compound, space group, functional, result, experiment
Sb₂SeTe₂, "P2/m, No. 10", rVV10, Hill-averaged shear modulus G_H 20.13 GPa; isotropic Young's modulus in the Voigt–Reuss–Hill (VRH) scheme 50.69 GPa; Poisson's ratio from the Hill-averaged bulk and shear moduli 0.259, -
Cs₂ZnSi (cesium zinc silicide), "Cmcm, No. 63", PET-MAD-S 1.6 (machine-learned potential), Hill-averaged shear modulus G_H 7.07 GPa; isotropic Young's modulus in the Voigt–Reuss–Hill (VRH) scheme 18.41 GPa; Poisson's ratio from the Hill-averaged bulk and shear moduli 0.303; longitudinal acoustic velocity (polycrystalline average) 2.518 km/s; shear sound speed (polycrystalline) 1.338 km/s; elastic Debye temperature θ_D 132.7 K, -
MgBePo₂, "P4̄m2, No. 115", r²SCAN, Hill-averaged shear modulus G_H 18.14 GPa; isotropic Young's modulus in the Voigt–Reuss–Hill (VRH) scheme 47.26 GPa; Poisson's ratio from the Hill-averaged bulk and shear moduli 0.302; longitudinal acoustic velocity (polycrystalline average) 3.246 km/s; shear sound speed (polycrystalline) 1.727 km/s; elastic Debye temperature θ_D 183.3 K, -
Ba-Au-Ag-Ga compound BaAu₂AgGa, "I4̄m2, No. 119", PET-OMAD-S (machine-learned potential), Hill-averaged shear modulus G_H 12.37 GPa; isotropic Young's modulus in the Voigt–Reuss–Hill (VRH) scheme 34.96 GPa; C11 79.54 GPa; C12 53.10 GPa; C13 64.96 GPa; C33 91.95 GPa, -
Nb-W compound Nb₅W₄, "I4/mmm, No. 139", SevenNet-l3i5 (machine-learned potential), Hill-averaged shear modulus G_H 44.72 GPa; isotropic Young's modulus in the Voigt–Reuss–Hill (VRH) scheme 125.2 GPa; C11 269.5 GPa; C12 171.0 GPa; C13 180.4 GPa; C33 282.6 GPa, -
BaPb₂Br₃I₃, "P6̄, No. 174", PET-OMat-S+D3(BJ) (machine-learned potential), Hill-averaged shear modulus G_H 13.96 GPa; isotropic Young's modulus in the Voigt–Reuss–Hill (VRH) scheme 36.83 GPa; highest zone-center phonon frequency of the computed cell 134.2 cm⁻¹; Poisson's ratio from the Hill-averaged bulk and shear moduli 0.319; longitudinal acoustic velocity (polycrystalline average) 2.846 km/s; shear sound speed (polycrystalline) 1.466 km/s, -
Na₂CdBrCl₃, "Amm2, No. 38", PET-OMAD-S (machine-learned potential), Hill-averaged shear modulus G_H 9.27 GPa; isotropic Young's modulus in the Voigt–Reuss–Hill (VRH) scheme 23.56 GPa; highest zone-center phonon frequency of the computed cell 206.4 cm⁻¹; mixing energy relative to Na₂CdBr₄ and Na₂CdCl₄ in the Cmmm structure -4.373 meV/atom; Poisson's ratio from the Hill-averaged bulk and shear moduli 0.271; longitudinal acoustic velocity (polycrystalline average) 3.042 km/s, -
ordered AlSb₀.₇₅P₀.₂₅, "P4̄3m, No. 215", SOGGA11, Hill-averaged shear modulus G_H 27.40 GPa; isotropic Young's modulus in the Voigt–Reuss–Hill (VRH) scheme 71.63 GPa; mixing energy relative to AlP and AlSb in the F4̄3m structure 45.32 meV/atom; Poisson's ratio from the Hill-averaged bulk and shear moduli 0.307; empirical Vickers hardness estimate 4.137 GPa; longitudinal acoustic velocity (polycrystalline average) 5.027 km/s, -
La-Ir-In-Ga compound La₂Ir₄InGa₃, "P4̄m2, No. 115", PET-OMat-S (machine-learned potential), Hill-averaged shear modulus G_H 25.35 GPa; isotropic Young's modulus in the Voigt–Reuss–Hill (VRH) scheme 71.22 GPa; C11 162.5 GPa; C12 97.82 GPa; C13 108.4 GPa; C33 170.3 GPa, -
Ni5Ru3, Amm2, MACE-MPA-0 (machine-learned potential), Hill-averaged shear modulus G_H 99.13 GPa; isotropic Young's modulus in the Voigt–Reuss–Hill (VRH) scheme 260.8 GPa; highest zone-center phonon frequency of the computed cell 227.1 cm⁻¹; mixing energy relative to Ru and Ni in the P63/mmc structure 108.3 meV/atom; Poisson's ratio from the Hill-averaged bulk and shear moduli 0.315; longitudinal acoustic velocity (polycrystalline average) 5.991 km/s, -
Al₂BP₂As, "I4̄m2, No. 119", PET-OMAD-S+D3(BJ) (machine-learned potential), Hill-averaged shear modulus G_H 47.54 GPa; isotropic Young's modulus in the Voigt–Reuss–Hill (VRH) scheme 123.2 GPa; C11 161.7 GPa; C12 51.09 GPa; C13 75.69 GPa; C33 180.9 GPa, -
Nb-Cr-Mn compound Nb₂CrMn, "Fm3̄m, No. 225", PET-OMat-S (machine-learned potential), Hill-averaged shear modulus G_H 72.40 GPa; isotropic Young's modulus in the Voigt–Reuss–Hill (VRH) scheme 193.9 GPa; C11 347.0 GPa; C12 128.0 GPa; C44 54.56 GPa; Poisson's ratio from the Hill-averaged bulk and shear moduli 0.339, -
Ta₂VN₃ (tantalum vanadium nitride), "R32, No. 155", HSE, Hill-averaged shear modulus G_H 268.0 GPa; isotropic Young's modulus in the Voigt–Reuss–Hill (VRH) scheme 647.3 GPa; highest zone-center phonon frequency of the computed cell 655.0 cm⁻¹; mixing energy relative to TaN and VN in the P6̄m2 structure 14.56 meV/atom; Poisson's ratio from the Hill-averaged bulk and shear moduli 0.207; longitudinal acoustic velocity (polycrystalline average) 7.583 km/s, -
In2AlAs2Sb, Cm, PET-OMAD-S (machine-learned potential), Hill-averaged shear modulus G_H 25.07 GPa; isotropic Young's modulus in the Voigt–Reuss–Hill (VRH) scheme 64.92 GPa; Poisson's ratio from the Hill-averaged bulk and shear moduli 0.295; empirical Vickers hardness estimate 3.786 GPa; longitudinal acoustic velocity (polycrystalline average) 4.078 km/s; shear sound speed (polycrystalline) 2.200 km/s, -
Al₄S₄TeSe, "Cm, No. 8", SevenNet-l3i5+D3(BJ) (machine-learned potential), Hill-averaged shear modulus G_H 19.62 GPa; isotropic Young's modulus in the Voigt–Reuss–Hill (VRH) scheme 48.75 GPa; highest zone-center phonon frequency of the computed cell 468.1 cm⁻¹; mixing energy relative to Al₂S₂Se and Al₂S₂Te in the C2/m structure 3.606 meV/atom; Poisson's ratio from the Hill-averaged bulk and shear moduli 0.242, -
GaN (gallium(III) nitride), "P6̄m2, No. 187", r2SCAN+rVV10, Hill-averaged shear modulus G_H 49.93 GPa; isotropic Young's modulus in the Voigt–Reuss–Hill (VRH) scheme 129.0 GPa; C11 433.0 GPa; C12 246.3 GPa; C13 26.81 GPa; C33 40.11 GPa, "GaN (P63mc): shear modulus = 118 GPa; GaN (wurtzite, P63mc): Young's modulus = 287 GPa"
Rb₃KSn₂I₁₂ (rubidium potassium tin iodide), "P1, No. 1", MACE-MPA-0 (machine-learned potential), Hill-averaged shear modulus G_H 2.29 GPa; isotropic Young's modulus in the Voigt–Reuss–Hill (VRH) scheme 6.30 GPa; highest zone-center phonon frequency of the computed cell 144.4 cm⁻¹; mixing energy relative to K₂SnI₆ and Rb₂SnI₆ in the P21/c structure 0.645 meV/atom; Poisson's ratio from the Hill-averaged bulk and shear moduli 0.376; longitudinal acoustic velocity (polycrystalline average) 1.669 km/s, -
La-Pd-Cu-Sn compound LaPdCuSn₂, "P2₁/m, No. 11", PET-OMat-S (machine-learned potential), Hill-averaged shear modulus G_H 22.97 GPa; isotropic Young's modulus in the Voigt–Reuss–Hill (VRH) scheme 63.04 GPa; Poisson's ratio from the Hill-averaged bulk and shear moduli 0.372; longitudinal acoustic velocity (polycrystalline average) 3.747 km/s; shear sound speed (polycrystalline) 1.690 km/s; elastic Debye temperature θ_D 200.8 K, -
Ca3Pd2In3Ge, P-62m, GGA-PBEsol, Hill-averaged shear modulus G_H 30.91 GPa; isotropic Young's modulus in the Voigt–Reuss–Hill (VRH) scheme 79.45 GPa; C11 107.1 GPa; C12 47.32 GPa; C13 42.45 GPa; C33 82.44 GPa, -
MoSiGe, "P3₂12, No. 153", MACE-MPA-0 (machine-learned potential), Hill-averaged shear modulus G_H 125.5 GPa; isotropic Young's modulus in the Voigt–Reuss–Hill (VRH) scheme 313.4 GPa; highest zone-center phonon frequency of the computed cell 321.8 cm⁻¹; mixing energy relative to MoSi₂ and MoGe₂ in the P6222 structure 31.07 meV/atom; Poisson's ratio from the Hill-averaged bulk and shear moduli 0.249; longitudinal acoustic velocity (polycrystalline average) 7.045 km/s, -
ZrSn2S6, P-31m, DFT-LDA, Hill-averaged shear modulus G_H 20.97 GPa; isotropic Young's modulus in the Voigt–Reuss–Hill (VRH) scheme 53.39 GPa; C11 113.4 GPa; C12 37.81 GPa; C13 20.52 GPa, -
Sr₅Bi₂O₂ (strontium bismuth oxide), "P4/mmm, No. 123", SevenNet-0 (machine-learned potential), Hill-averaged shear modulus G_H 12.60 GPa; isotropic Young's modulus in the Voigt–Reuss–Hill (VRH) scheme 34.10 GPa; C11 54.85 GPa; C12 49.71 GPa; C13 22.77 GPa; C33 54.96 GPa, -
Re-W-Ni compound Re₂WNi₁₂, "I4/m, No. 87", MACE-MPA-0 (machine-learned potential), Hill-averaged shear modulus G_H 114.8 GPa; isotropic Young's modulus in the Voigt–Reuss–Hill (VRH) scheme 298.1 GPa; C11 358.0 GPa; C12 174.0 GPa; C13 199.2 GPa; C33 358.2 GPa, -
Cu₂SiS₃, "Imm2, No. 44", GGA-PBEsol, Hill-averaged shear modulus G_H 37.37 GPa; isotropic Young's modulus in the Voigt–Reuss–Hill (VRH) scheme 99.00 GPa; Poisson's ratio from the Hill-averaged bulk and shear moduli 0.325; longitudinal acoustic velocity (polycrystalline average) 5.943 km/s; shear sound speed (polycrystalline) 3.029 km/s, -
Rb-K-Bi compound RbK₂Bi, "P6̄m2, No. 187", GGA-PBEsol, Hill-averaged shear modulus G_H 5.79 GPa; isotropic Young's modulus in the Voigt–Reuss–Hill (VRH) scheme 14.81 GPa; C11 20.87 GPa; C12 9.44 GPa; C13 4.04 GPa; C33 23.67 GPa, -
HgIn₂PbICl₃, "Cm, No. 8", PET-OMat-S+D3(BJ) (machine-learned potential), Hill-averaged shear modulus G_H 8.09 GPa; isotropic Young's modulus in the Voigt–Reuss–Hill (VRH) scheme 21.08 GPa; highest zone-center phonon frequency of the computed cell 181.5 cm⁻¹; mixing energy relative to HgIn₂PbCl₄ and HgIn₂PbI₄ in the C2/m structure 2.814 meV/atom; Poisson's ratio from the Hill-averaged bulk and shear moduli 0.302; longitudinal acoustic velocity (polycrystalline average) 2.215 km/s, -
Al3Ga5N4P4, P1, PET-MAD-S 1.6 (machine-learned potential), Hill-averaged shear modulus G_H 72.70 GPa; isotropic Young's modulus in the Voigt–Reuss–Hill (VRH) scheme 181.5 GPa; highest zone-center phonon frequency of the computed cell 665.0 cm⁻¹; mixing energy relative to Ga₂NP and Al₂NP in the Cm structure 18.44 meV/atom; Poisson's ratio from the Hill-averaged bulk and shear moduli 0.248; empirical Vickers hardness estimate 10.98 GPa, -
ordered Ba₀.₅Ca₀.₅Au, "P4/mmm, No. 123", MACE-MPA-0 (machine-learned potential), Hill-averaged shear modulus G_H 17.13 GPa; isotropic Young's modulus in the Voigt–Reuss–Hill (VRH) scheme 44.15 GPa; C11 56.56 GPa; C12 21.99 GPa; C13 21.83 GPa; C33 70.54 GPa, -
BaGe₇P₁₂, "R3̄, No. 148", GGA-PBEsol, Hill-averaged shear modulus G_H 34.54 GPa; isotropic Young's modulus in the Voigt–Reuss–Hill (VRH) scheme 82.78 GPa; C11 105.2 GPa; C12 21.07 GPa, -
In₃Ga₂As₂PSb₂, "C2, No. 5", PET-OMat-S (machine-learned potential), Hill-averaged shear modulus G_H 26.37 GPa; isotropic Young's modulus in the Voigt–Reuss–Hill (VRH) scheme 66.70 GPa; highest zone-center phonon frequency of the computed cell 291.7 cm⁻¹; mixing energy relative to In₃Ga₂As₃Sb₂ and In₃Ga₂P₃Sb₂ in the I4̄m2 structure 1.144 meV/atom; Poisson's ratio from the Hill-averaged bulk and shear moduli 0.265; empirical Vickers hardness estimate 3.981 GPa, -
SrCoAsO₆, "P312, No. 149", PET-OMat-S+D3(BJ) (machine-learned potential), Hill-averaged shear modulus G_H 42.02 GPa; isotropic Young's modulus in the Voigt–Reuss–Hill (VRH) scheme 111.3 GPa; C11 202.9 GPa; C12 106.5 GPa; C13 60.94 GPa; C33 130.2 GPa, -
Ag₃AsSe₄, "Pmn2₁, No. 31", PET-OMat-S (machine-learned potential), Hill-averaged shear modulus G_H 11.21 GPa; isotropic Young's modulus in the Voigt–Reuss–Hill (VRH) scheme 30.62 GPa; Poisson's ratio from the Hill-averaged bulk and shear moduli 0.366; longitudinal acoustic velocity (polycrystalline average) 3.094 km/s; shear sound speed (polycrystalline) 1.421 km/s; elastic Debye temperature θ_D 159.5 K, -